DFT results

ZrCl<sub>4</sub> on Ir(111) bearing a (2×2) quarter layer of O at fcc sites, molecular adsorption, coverage 0.98 nm⁻²; r2SCAN+rVV10; shortest adsorbate–surface Zr–Ir distance 2.80 Å; shortest adsorbate–surface Cl–Ir distance 2.42 Å; shortest adsorbate–surface Zr–O distance 2.15 Å; largest change in Zr-Cl bond length on adsorption 0.246 Å